First-principles data

compound & system & theory & remark & result \\
\hline
hydroxylated rutile-type SnO2(110) with 4.7 μ1-OH and 4.7 μ2-OH per nm² & reaction O-[C3H9Si]* + Hf(NMe2)4 → O-Hf(NMe2)3* + [C3H9Si]NMe2 (Hf(NMe2)4 = tetrakis(dimethylamido)hafnium) at a full inhibitor layer of (dimethylamino)trimethylsilane (bound by SiMe3(NMe2) + H* → SiC3H9* + C2H7N; 2.3 per nm²), cell footprint 1.29 nm² & r²SCAN+rVV10 & not checked against measurements; a higher saddle may lie on the way; an unconfirmed saddle; may be too low, as electrons probably enter the slab's coarsely sampled conduction band; other bonds change too; sensitive to the slab's thickness; the true top may be higher & transition-state energy (relative to the separated reactants) 1.13 eV; activation barrier (from the adsorbed state) 1.72 eV \\
OCH3-terminated α-cristobalite SiO2(101) (4.9 OCH3/nm²) & HfCl4 adsorbed, at a gas pressure of 10 Pa, in a 1.63 nm² simulation cell & transition-state theory on HSE06-D3(BJ)//r²SCAN+rVV10 & not checked against measurements & log10 of the equilibrium fractional coverage by the intact molecule, ignoring reactions (250 °C) -3.8 \\
a-Al2O3 slab with 7.2 surface OH per nm² & reaction MoCl5 → MoCl4* + Cl* at a full inhibitor layer of FC6H4NH2 (bound by FC6H4NH2 + OH* → C6H5NF* + H2O; 3.6 per nm²), cell footprint 1.11 nm² & rev-vdW-DF2//r²SCAN+rVV10 & not checked against measurements; an unconfirmed saddle; one patch of a glass that a learned potential made; the adsorbed precursor is ionized, so this holds only at about one per cell; the slab has a lower form & activation barrier (from the adsorbed state) 1.28 eV \\
disordered RuO2 layer on Ru(0001), with 3.8 OH per nm² (a model of ruthenium's native oxide) & reaction Ru(EtCp)2 → C14H17Ru* + H* (by C-H scission; Ru(EtCp)2 = bis(ethylcyclopentadienyl)ruthenium) at a full inhibitor layer of bis(dimethylamino)dimethylsilane (bound by SiMe2(NMe2)2 + H* → SiC4H12N* + C2H7N; 1.9 per nm²), at a gas pressure of 10 Pa, in a 1.57 nm² simulation cell & transition-state theory on optB88-vdW//r²SCAN+rVV10 & not checked against measurements; an unconfirmed saddle; its electronic state is in doubt; one patch of a glass that a learned potential made; with estimated vibrations & log10 of the rate constant of the reaction from the adsorbed state in s⁻¹ (250 °C) -16.5 \\
a-HfO2 slab with 6.7 surface OH per nm² & reaction O-H* + HfCl4 → O-HfCl3* + HCl at a full inhibitor layer of methanethiol (bound by MeSH + OH* → CH3S* + H2O; 3.3 per nm²), at a gas pressure of 10 Pa, in a 1.19 nm² simulation cell & transition-state theory on HSE06-D3(BJ)//r²SCAN+rVV10 & not checked against measurements; one patch of a glass that a learned potential made; with estimated vibrations & log10 of the net rate per site in s⁻¹, ignoring competing reactions (150 °C) 4.2; log10 of the net rate per site in s⁻¹, ignoring competing reactions (250 °C) 4.1; log10 of the net rate per site in s⁻¹, ignoring competing reactions (350 °C) 4.1 \\
pristine Ru(0001) & tricarbonyl(trimethylenemethane)ruthenium adsorbed on a full inhibitor layer of hexafluoroacetylacetone (enol) (bound by Hhfac → C5HO2F6* + ½ H2; 2.5 per nm²), at a gas pressure of 10 Pa, in a 1.57 nm² simulation cell & transition-state theory on optB88-vdW//r²SCAN+rVV10 & not checked against measurements; with estimated vibrations & log10 of the equilibrium fractional coverage by the intact molecule, ignoring reactions (250 °C) -8.8 \\
pristine W(110) & reaction MoCl5 → MoCl4* + Cl* at a full inhibitor layer of imidazole (bound by imidazole → C3H3N2* + ½ H2; 6.1 per nm²), less one molecule per cell,, at a gas pressure of 10 Pa, in a 1.48 nm² simulation cell & transition-state theory on optB88-vdW//r²SCAN+rVV10 & not checked against measurements; each molecule is taken to wait as the bound ion; the adsorbed precursor is ionized, so this holds only at about one per cell; the inhibitors move aside, over an unknown barrier; the product can fall back, so it assumes a further step that takes 1 s; with estimated vibrations & log10 of the net rate per site in s⁻¹, ignoring competing reactions (250 °C) -6.3; log10 of the net rate per site in s⁻¹, ignoring competing reactions (400 °C) -5.1; log10 of the net rate per site in s⁻¹, ignoring competing reactions (550 °C) -4.3 \\
amorphous MoO3 with 4.1 OH per nm² (a model of molybdenum's native oxide) & reaction O-H* + Ru(EtCp)2 → O-Ru(EtCp)* + EtCpH (Ru(EtCp)2 = bis(ethylcyclopentadienyl)ruthenium) at a full inhibitor layer of 3-hexyne (bound by hexyne + H* → C6H11*; 2.7 per nm²), 1.46 nm² cell, gas at 10 Pa & transition-state theory on rev-vdW-DF2//r²SCAN+rVV10 & not checked against measurements; a higher saddle may lie on the way; a lower path may exist; from a constrained structure, not a true saddle; one patch of a glass that a learned potential made; with estimated vibrations & log10 of the rate constant of the reaction from the adsorbed state in s⁻¹ (250 °C) -11.8 \\
bare TiN(100) surface & reaction [C6H5S]* + Mo(CO)6 → [C6H5S]Mo(CO)5* + CO at a full inhibitor layer of benzenethiol (bound by PhSH → C6H5S* + ½ H2; 2.8 per nm²), less one molecule per cell,, at a gas pressure of 10 Pa, in a 1.78 nm² simulation cell & transition-state theory on optB88-vdW//r²SCAN+rVV10 & not checked against measurements; its electronic state is in doubt; with estimated vibrations & log10 of the net rate per site in s⁻¹, ignoring competing reactions (150 °C) -4.8; log10 of the net rate per site in s⁻¹, ignoring competing reactions (250 °C) -4.3; log10 of the net rate per site in s⁻¹, ignoring competing reactions (350 °C) -3.9 \\
pristine Cu(100) & reaction [C4H9S]* + Ru(tmm)(CO)3 → [C4H9S]Ru(tmm)(CO)2* + CO (Ru(tmm)(CO)3 = tricarbonyl(trimethylenemethane)ruthenium) at a full inhibitor layer of butanethiol (bound by BuSH → C4H9S* + ½ H2; 5.9 per nm²), cell footprint 1.01 nm² & rev-vdW-DF2//r²SCAN+rVV10 & not checked against measurements; from a constrained structure, not a true saddle & transition-state energy (relative to the separated reactants) 6.30 eV; activation barrier (from the adsorbed state) 6.59 eV \\
amorphous WO3 surface bearing 4.1 OH groups per square nanometer, a model of the native oxide on W metal & reaction [C4H9O3P]H* + Hf(NMe2)4 → [C4H9O3P]Hf(NMe2)3* + HNMe2 (Hf(NMe2)4 = tetrakis(dimethylamido)hafnium) at a full inhibitor layer of butylphosphonic acid (bound by BuPO3H2 + OH* → PC4H10O3* + H2O; 1.4 per nm²), less one molecule per cell,, cell footprint 1.46 nm² & r²SCAN+rVV10 & not checked against measurements; may be too low, as electrons probably enter the slab's coarsely sampled conduction band; one patch of a glass that a learned potential made & reaction energy (from the separated reactants to the adsorbed products) -2.99 eV; reaction energy (from the separated reactants to the separated products) -1.83 eV \\
β-Si3N4(0001) with 6.0 Si-H and 6.0 NH per nm² & reaction MoF6 → MoF5* + F* (opening one of the surface's Si-N bonds), 1.50 nm² cell, gas at 10 Pa & transition-state theory on HSE06-D3(BJ)//r²SCAN+rVV10 & r2SCAN+rVV10 missed its lab check on sticking probabilities; includes a rearrangement of the surface; the adsorbed molecule has a nearly broken bond; the path was followed in a higher electronic state; the product can fall back, so it assumes a further step that takes 1 s; with estimated vibrations & log10 of the net rate per site in s⁻¹, ignoring competing reactions (150 °C) -38.1; log10 of the net rate per site in s⁻¹, ignoring competing reactions (250 °C) -28.7; log10 of the net rate per site in s⁻¹, ignoring competing reactions (350 °C) -23.6; log10 of the net rate per site in s⁻¹, ignoring competing reactions (450 °C) -20.6 \\